Computed values

ZrNi2 (No. 227); r2SCAN; interband ε2 (3 eV) 20; interband ε2 (5 eV) 7.2
Bi2OSe2 (No. 129); HSE06+SOC; electron mass in the lightest direction 0.085 m_e; electron density of states mass 0.89 m_e; effective density of conduction states at 300 K 2.1e+19 per cm³; hole mass 0.22 m_e; hole mass in the lightest direction 0.15 m_e; hole mass in the heaviest direction 34 m_e
Y5PtAg4 (No. 123); r2SCAN (remark: metallic, and in good metals electrons carry most of the heat); bulk over shear modulus 2.57; longitudinal sound speed 3.97 km/s; transverse sound speed 2.01 km/s; mean sound speed 2.26 km/s; Debye temperature 235 K; minimum lattice thermal conductivity 0.55 W/(m K)
GaNbO4 (P2/c); r2SCAN; elastic constant (C11) 327 GPa; elastic constant (C12) 170 GPa; elastic constant (C13) 176 GPa; elastic constant (C22) 314 GPa; elastic constant (C23) 132 GPa; elastic constant (C33) 362 GPa
Hf2ZnAl3 (P63/mmc); r2SCAN; nearest neighbours (Al–Al) 2.56 Å; nearest neighbours (Zn–Al) 2.62 Å; nearest neighbours (Hf–Al) 3.04 Å
ScAu8 (I4/mmm); r2SCAN (remark: metallic, and in good metals electrons carry most of the heat); bulk over shear modulus 8.16; longitudinal sound speed 3.14 km/s; transverse sound speed 1.02 km/s; mean sound speed 1.16 km/s; Debye temperature 132 K; minimum lattice thermal conductivity 0.42 W/(m K)
Mn5Sb(PO4)6 (No. 1); r²SCAN+U; mean Bader basin volume (Mn) 9.4 Å³; mean Bader basin volume (Sb) 8.7 Å³; mean Bader basin volume (P) 2.8 Å³; mean Bader basin volume (O) 15.4 Å³
MgTe2O5 (No. 60); r2SCAN; shear modulus 39.8 GPa; Young's modulus 99.3 GPa; Poisson ratio 0.25; density 5.11 g/cm³; hydrostatic bulk modulus 65.3 GPa; universal anisotropy index 0.44
Y2Co2In3 (No. 12); r2SCAN; electrons per atom (filled shells, Y 4d) 2.1; band centre from the Fermi level (filled shells, Y 4d) -2.00 eV; electrons per atom (filled shells, Co 3d) 7.8; band centre from the Fermi level (filled shells, Co 3d) -2.13 eV; electrons per atom (filled shells, In 5s) 1.1; band centre from the Fermi level (filled shells, In 5s) -6.10 eV
K3AgCd2F9 (No. 164); r2SCAN; field gradient Vzz (Ag) 0.31 ×10²¹ V/m²; field gradient's asymmetry (Ag) 0.00; field gradient Vzz (Cd) -0.78 ×10²¹ V/m²; field gradient's asymmetry (Cd) 0.00
PrNi2Ge2 (No. 139); r2SCAN; interband ε2 (0.5 eV) 54; interband ε2 (0.75 eV) 26; interband ε2 (1 eV) 15; interband ε2 (1.25 eV) 11; interband ε2 (1.5 eV) 10; interband ε2 (2 eV) 9.2
CaCo2GeC (No. 63); HSE06; calculated band gap 0.00 eV